| formula | symmetry | theory | remark | Pugh's ratio B/G | speed of sound (longitudinal) [km s⁻¹] | transverse sound velocity [km s⁻¹] | mean acoustic wave velocity [km s⁻¹] | θ$_{D}$ [K] | κ$_{L}$,min [W/mK] |
|---|---|---|---|---|---|---|---|---|---|
| Ta$_{2}$Se$_{3}$S | P$\bar{6}$m2 | r2SCAN+rVV10 | metallic, and in good metals electrons carry most of the heat | 1.74 | 3.30 | 1.89 | 2.10 | 224 | 0.51 |
| Ba$_{2}$CuHgO$_{4}$ | P4/mmm | r²SCAN | - | 2.83 | 3.94 | 1.93 | 2.17 | 245 | 0.63 |
| Al2(SeO4)3 | R-3 | r²SCAN | - | 1.43 | 5.71 | 3.43 | 3.80 | 480 | 1.3 |
| La$_{4}$Y$_{5}$ | I4/mmm | r²SCAN | metallic, and in good metals electrons carry most of the heat | 1.46 | 3.34 | 2.00 | 2.21 | 200 | 0.38 |
| BaAg₂RuF₈ | P2/m, no. 10 | r²SCAN | - | 3.17 | 3.34 | 1.57 | 1.77 | 210 | 0.58 |
| Ti$_{4}$ZnGa$_{11}$ | P4mm | r²SCAN | metallic, and in good metals electrons carry most of the heat | 1.49 | 5.53 | 3.29 | 3.64 | 437 | 1.1 |
| CaY$_{2}$In$_{3}$ | P4/mmm | r²SCAN | metallic, and in good metals electrons carry most of the heat | 1.99 | 3.89 | 2.14 | 2.38 | 237 | 0.51 |
| Sc2S3 | R-3 | r²SCAN | - | 1.68 | 6.49 | 3.74 | 4.15 | 443 | 1.0 |
| YIr2Si2 | P4/nmm | r²SCAN | metallic, and in good metals electrons carry most of the heat | 2.74 | 5.22 | 2.58 | 2.90 | 339 | 0.89 |
| ZnInCrS4 | Imma | r²SCAN | - | 2.13 | 5.64 | 3.03 | 3.39 | 373 | 0.89 |
| Sr$_{2}$ZnRhO$_{6}$ | P2$_{1}$/c | r²SCAN | - | 2.78 | 5.98 | 2.95 | 3.31 | 428 | 1.2 |
| Sc$_{3}$Zn$_{3}$O | Fd$\bar{3}$m | r²SCAN | metallic, and in good metals electrons carry most of the heat | 1.35 | 6.40 | 3.91 | 4.32 | 518 | 1.3 |
| Na$_{10}$SrSn$_{12}$ | I$\bar{4}$3m | r²SCAN | - | 1.88 | 3.13 | 1.74 | 1.94 | 184 | 0.37 |
| BaSb2 | P21/m | r2SCAN+rVV10 | metallic, and in good metals electrons carry most of the heat | 1.84 | 3.14 | 1.76 | 1.96 | 178 | 0.34 |
| Ti(H2PO4)(PO4) | P21/c | r2SCAN+rVV10 | - | 1.38 | 5.68 | 3.45 | 3.81 | 503 | 1.4 |
| Ag$_{2}$ZrS$_{3}$ | C2/m | r²SCAN | - | 3.68 | 3.19 | 1.43 | 1.61 | 172 | 0.43 |
| K2SrThS4 | P2/m | r2SCAN+rVV10 | - | 1.62 | 4.39 | 2.56 | 2.84 | 277 | 0.57 |
| BaAgCuF$_{6}$ | P312 | r²SCAN | - | 3.92 | 3.98 | 1.74 | 1.96 | 229 | 0.64 |
| Ta$_{4}$Ru | I4/m | r²SCAN | metallic, and in good metals electrons carry most of the heat | 2.80 | 4.60 | 2.26 | 2.54 | 294 | 0.77 |
| Sr$_{3}$Pd$_{2}$Ga$_{4}$ | C2/m | r²SCAN | metallic, and in good metals electrons carry most of the heat | 2.45 | 3.69 | 1.90 | 2.13 | 217 | 0.49 |
| Ti$_{8}$FeNi$_{3}$ | P4/mmm | r²SCAN | metallic, and in good metals electrons carry most of the heat | 2.28 | 6.42 | 3.38 | 3.78 | 463 | 1.2 |
| FeP2TeO8 | P-1 | r2SCAN+U | - | 1.13 | 3.34 | 2.13 | 2.34 | 288 | 0.72 |
| Cr$_{2}$UO$_{6}$ | P$\bar{3}$1m | r2SCAN+U | - | 2.46 | 6.82 | 3.50 | 3.92 | 523 | 1.5 |
| NbRuIrZn | F-43m | r²SCAN | metallic, and in good metals electrons carry most of the heat | 2.22 | 5.64 | 2.99 | 3.34 | 406 | 1.1 |